First-principles data

hexagonal Ba₃PtSe₅ in P6₃/mcm / HSE06 / calculated VBM–CBM gap 0.37 eV
orthorhombic KMoCl₄ in Cmc2₁ / r²SCAN+U+rVV10 / largest atomic magnetic moment 2.06 μB / magnetic polarization J 0.00 T / E(lowest non-FM order) − E(FM) -12.7 meV per magnetic atom
cubic La₄Os₃ in I-43d / PBE / net magnetization 0.00 μB/atom
hexagonal MnO in P6₃/mmc / r²SCAN+U / calculated VBM–CBM gap 1.22 eV [expt.: MnO (Fm-3m): band gap 3.7 eV]
orthorhombic Co₉H in Immm / r2SCAN / cell volume per atom 10.0 Å^3/atom
half-Heusler TiCoSb in F-43m / r2SCAN / shear modulus 85 GPa / Young's modulus (Y) 215 GPa [expt.: Young's modulus 196 GPa (half-Heusler, polycrystal, spark plasma sintered, PEM)]
tetragonal YAsTe in P4/nmm / r²SCAN+rVV10 / heat of formation -1.34 eV atom⁻¹
hexagonal YbPd₂Al₃ in P6/mmm / PBE / heat of formation -0.78 eV atom⁻¹
tetragonal Mg₅Ni₂Mn₅O₇ in P4/mmm / r2SCAN / heat of formation -1.98 eV atom⁻¹
Li14Al2Si3 in R-3m / PBE / heat of formation -0.21 eV atom⁻¹
orthorhombic perovskite BaUO₃ / r2SCAN / largest atomic magnetic moment 1.64 μB / magnetic polarization J 0.27 T / E(lowest non-FM order) − E(FM) 9 meV per magnetic atom
Ba2GdUO6 in Fm-3m / r²SCAN+U / theoretical density 7.44 g/cm³